DFT results

Within r²SCAN, In2SbP (P-4m2) is found to have a formation energy of -0.3 eV per atom. cubic LiPd6Pb (Fm-3m) was studied in r²SCAN, where its formation energy equals -0.3 eV per atom. orthorhombic K2Th2Se5 (Cmcm) was studied in r²SCAN+rVV10, where its formation energy equals -1.9 eV per atom. Within r²SCAN+rVV10, K2GeTe5 (I4/mcm) is found to have a formation energy of -0.6 eV per atom. Within r²SCAN+rVV10, BiTeS (P21/c) is found to have a formation energy of -0.2 eV per atom. Lu15Cu16WO48 (Cm) was studied in r²SCAN+U, where its formation energy equals -2.2 eV per atom. CdAlSbTe (Pmm2) was studied in r²SCAN+rVV10, where its formation energy equals -0.3 eV per atom. ScRhSi (Pnma) was studied in r²SCAN+rVV10, where its formation energy equals -1.2 eV per atom. Within r²SCAN, orthorhombic PbTi2O6 (Pbcn) is found to have a formation energy of -2.5 eV per atom. tetragonal PbLa2Te4 (I-42d) was studied in r²SCAN+rVV10, where its formation energy equals -1.5 eV per atom. monoclinic ZrTi5N4 (C2/m) was studied in r²SCAN, where its formation energy equals -1.6 eV per atom. Within r²SCAN, CuMg17Zn9O27 (Cm) is found to have a formation energy of -2.4 eV per atom. Within r²SCAN, tetragonal MoZn3 (I4/mmm) is found to have a formation energy of 0.2 eV per atom. Within r²SCAN, orthorhombic Ba3Ag4Cd4 (Immm) is found to have a formation energy of -0.3 eV per atom. Within r²SCAN+rVV10, rhombohedral NiTe (R-3m) is found to have a formation energy of -0.2 eV per atom. In the lab, NiTe (P63/mmc) shows a formation enthalpy of -38 kJ/mol (298 K). La11V4O26 (P-1) was studied in r²SCAN, where its formation energy equals -3.5 eV per atom. Within r²SCAN, orthorhombic TiMoSi (Pnma) is found to have a formation energy of -0.7 eV per atom. Within r²SCAN+U, triclinic Lu16Cu15FeO48 (P1) is found to have a formation energy of -2.3 eV per atom. Within r²SCAN+rVV10, hexagonal ZrBe2 (P6/mmm) is found to have a formation energy of -0.2 eV per atom. Within r²SCAN, cubic Mn2CoRu (F-43m) is found to have a formation energy of 0.0 eV per atom. Within r²SCAN, Hf3ZrN (Pmn21) is found to have a formation energy of -0.8 eV per atom. Within PBEsol, Zr5Sn2C3 (R-3m) is found to have a formation energy of -0.9 eV per atom. Within r²SCAN, tetragonal CaTi2Bi2O (P4/mmm) is found to have a formation energy of -1.3 eV per atom. Within r²SCAN+rVV10, monoclinic LaBi3Se6 (P21/m) is found to have a formation energy of -0.9 eV per atom. Within PBEsol, orthorhombic ZrCoP (Pnma) is found to have a formation energy of -1.3 eV per atom. Within HSE06+D3, monoclinic CsTaSBr4 (C2) is found to have a formation energy of -1.3 eV per atom. orthorhombic La3Pd3Al (Cmcm) was studied in r²SCAN, where its formation energy equals -0.8 eV per atom. CuPt-ordered GaAlAs2 (R3m) was studied in r²SCAN, where its formation energy equals -0.5 eV per atom. Within r²SCAN+U, Ni2V4O9 (Cc) is found to have a formation energy of -2.1 eV per atom. Within HSE06, monoclinic Lu2WO6 (P2/c) is found to have a formation energy of -3.1 eV per atom. Within r²SCAN+rVV10, tetragonal MgZn3Te4 (I-42m) is found to have a formation energy of -0.6 eV per atom. Within r²SCAN, orthorhombic ZrRhGe (Pnma) is found to have a formation energy of -1.0 eV per atom.